When Ti3NiSi4 (Pmm2, #25) (at p = 16 GPa) is calculated with DFT (PBE), the a is 3.666 Å, the b is 7.343 Å, the lattice parameter c is 3.719 Å, the D_calc is 5.218 g/cm^3, the mean distance to the closest neighbouring atom is 2.564 Å and the distance from titanium to the closest atom in its first coordination shell is 2.551 Å.